PBEsol run on Cs3Rb3Cl3IBr2 (100) in No. 35, film thickness 8.7 Å finished: surface energy = 0.15 J/m2
EAM (force field) run on TiW6 (110) in No. 12, film thickness 13.0 Å finished: surface energy = 2.66 J/m2